First-principles data

Formula; System; Theory; Remark; lg(k_des/s⁻¹), molecular desorption, T = 150 °C; lg(k_des/s⁻¹), molecular desorption, T = 250 °C; lg(k_des/s⁻¹), molecular desorption, T = 350 °C; lg(k_des/s⁻¹), molecular desorption, T = 450 °C
a-Si3N4 with 4.3 NH2/nm² and 4.3 NH/nm²; "H2 adsorbed on a full inhibitor layer of hexafluoroacetylacetone (enol) (bound by Hhfac + NH2* → C5HO2F6* + NH3; 1.7 per nm²), cell footprint 1.16 nm²"; transition-state theory on ωB97M-V//r2SCAN+rVV10; "r2SCAN+rVV10 missed its lab check on layers' densities and losses; one patch of a glass that a learned potential made; the slab has a lower form"; 12.3; 12.2; 12.2; 12.1